DFT results

InGaZnO$_4$ in the amorphous state, O atom (neighbours Ga at 1.87 Å (which has 4 O), Zn at 1.93 Å (4 O), In at 2.08 Å (5 O); 2.76 Å from the defect) at an O vacancy (charge +2; the missing O was bonded to 2 In and 1 Zn; nearest metals Zn at 2.0 Å, In at 2.1 Å, In at 2.3 Å, Zn at 2.7 Å and Zn at 3.1 Å), broadened by 1 eV, energy scale aligned to the experimental peak of ZnO; r²SCAN with a full core hole (remark: such values missed their lab check; a learned potential made the glass); onset energy of the oxygen K-edge NEXAFS spectrum at the 0.25 Mb level 532.00 eV; normalized first moment of the O K-edge XAS spectrum over 528–548 eV 538.50 eV; photon energy of the 1st of 3 absorption maxima at the oxygen K edge 533.8 eV; E$_{peak}$ (O K-edge XAS, 2nd of 3 peaks) 536.2 eV; O K-edge XANES peak position (peak 3 of 3) 545.6 eV